Computed values

When polar orthorhombic (Pca21) HfO2 with Al on 12.5% of the cation sites and compensating vacancies on 3.12% of the O sites (stress-free, one quasi-random Hf28Al4O62 cell) is calculated with LDA (remark: not checked against measurements; a more distorted form of the stress-free polar phase is lower), the mean optical permittivity is 4.91.

We ran transition-state theory on r2SCAN+rVV10 on the reaction [C4H9S]* + Hf(NMe2)4 → NMe2* + [C4H9S]Hf(NMe2)3 (Hf(NMe2)4 = tetrakis(dimethylamido)hafnium) at a full inhibitor layer of butanethiol (bound by BuSH + OH* → C4H9S* + H2O; 3.3 per nm²) on amorphous HfO2 with 6.7 OH per nm² (1.19 nm² cell, gas at 10 Pa) (remark: not checked against measurements; from a constrained structure, not a true saddle; one patch of a glass that a learned potential made; with estimated vibrations) and found that its log10 of the prefactor of the reaction from the adsorbed state in s⁻¹ (250 °C) is 7.5 and its log10 of the rate constant of the reaction from the adsorbed state in s⁻¹ (250 °C) is -2.3.

When the Zr(Si) defect in beta-Si₃N₄ in P6₃/m (charge -1, spin 1/2, about Cs symmetry, nucleus: Si with 4 N at 1.66 to 1.77 Å, 2.94 Å from the atom with the most spin) is calculated with DD-PBE0 on HSE06 geometries, the net spin on the atom (in its Voronoi cell) is 0.012 electrons.

When the reaction O-H* + MoO2Cl2 → O-MoO2Cl* + HCl at a full inhibitor layer of iodoethane (bound by EtI + H* → C2H5* + HI; 4.5 per nm²) on a-Al₂O₃ (7.2 OH/nm²) (1.11 nm² cell) is calculated with HSE06-D3(BJ)//r2SCAN+rVV10 (remark: not checked against measurements; a higher saddle may lie on the way; an unconfirmed saddle; one patch of a glass that a learned potential made; the slab has a lower form), the transition-state energy (relative to the separated reactants) is -0.53 eV and the activation barrier (from the adsorbed state) is 0.53 eV.

When vacancy-trapped nitrogen in cubic Ir in Fm3̄m (N next to 3 Ir, including the vacancy's formation, N taken from NH3 with release of H2) is calculated with PBEsol on rescaled r2SCAN geometries (remark: not checked against measurements), the solution energy (without zero-point energy) is 4.91 eV and the solution energy (with zero-point energy from r2SCAN) is 4.50 eV.

When hexagonal titanium phosphide (TiP) in P6₃/mmc (r2SCAN structure) is calculated with PBEsol, the product ρλ of resistivity and mean free path (constant mean free path, along a) is 20.3 ×10⁻¹⁶ Ω m², the product ρλ of resistivity and mean free path (constant mean free path, along c) is 30.1 ×10⁻¹⁶ Ω m² and the product ρλ of resistivity and mean free path (constant mean free path, from the conductivity's mean over directions) is 22.8 ×10⁻¹⁶ Ω m².

We ran transition-state theory on rev-vdW-DF2//r2SCAN+rVV10 on the reaction C4H9S* + H2O → BuSH + OH* at a full inhibitor layer of butanethiol (bound by BuSH → C4H9S* + ½ H2; 5.7 per nm²) on clean Ru(0001) surface (1.57 nm² cell, gas at 10 Pa) (remark: r2SCAN+rVV10 missed its lab check on layers' densities and losses; a higher saddle may lie on the way) and found that its Arrhenius activation energy of the reaction from the adsorbed state (250 °C) is 0.93 eV, its log10 of the rate constant of the reaction from the adsorbed state in s⁻¹ (250 °C) is 2.6, its log10 of the reverse rate constant in s⁻¹ (250 °C) is 12.8 and its log10 of the reaction probability per collision (250 °C) is -16.9.

We ran r²SCAN on a vacant Al site on the Al-terminated (111) facet of Al₂Lu in the C15 structure (ideal cut, lowest-energy termination) (remark: not checked against measurements) and found that its effective formation energy (against the bulk, stoichiometric crystal at 300 °C) is 1.04 eV.